{"compound": "bare Cu(111) versus amorphous SiO2 with 4.1 OH per nm²", "system": "initial uptake of (cyclopentadienyl)tris(dimethylamido)hafnium after the inhibitor benzotriazole (100 Pa; a layer with a one-molecule gap in each cell wherever it stays), precursor at 10 Pa", "method": "transition-state theory on optB88-vdW//r2SCAN+rVV10 (no better than guessing on published processes)", "remark": "r2SCAN+rVV10 missed its lab check on sticking probabilities; first steps on ideal surfaces, not a film's selectivity; one patch of a glass that a learned potential made; the slab has a lower form; this approach missed its lab check on selectivity; uptake on Cu(111) is rough; uptake on SiO2 is rough", "log10 of the uptake rate on Cu(111) over that on SiO2 (150 °C)": -21.0, "log10 of the uptake rate on Cu(111) over that on SiO2 (250 °C)": -18.3, "log10 of the uptake rate on Cu(111) over that on SiO2 (350 °C)": -16.0}